Within r²SCAN on r²SCAN+rVV10 geometries, the reaction Ge-Ge + NH3 → Ge-NH2 + H-Ge of one molecule with one Ge-Ge bond in amorphous phase of GeSe (at one representative 2.64 Å bond, attacked Ge coordinated to 2 Se and 1 Ge, leaving Ge coordinated to 2 Se and 2 Ge at 109°, 111° and 131° to that bond) (remark: not checked against measurements; a learned potential made the glass; includes a lasting rearrangement of the glass) is found to have an E(pre-reaction complex) − E(empty glass) − E(free molecule) of 0.61 eV. Within PBE0-D3(BJ) on r²SCAN+rVV10 geometries, the reaction Si-Si + HCl → Si-Cl + H-Si of one molecule with one Si-Si bond in silicon-rich hydrogenated amorphous silicon nitride (SiN:H) with 13% H (modelled as Si52N56H16) (at one 2.43 Å bond picked for a low transition state, with the attacked Si bonded to 3 N and 1 Si, and the leaving Si to 1 H, 2 N and 1 Si at angles of 106°, 110° and 117° to the bond) (remark: not checked against measurements; the glass is a bond-switching model) is found to have an E(pre-reaction complex) − E(empty glass) − E(free molecule) of -0.50 eV.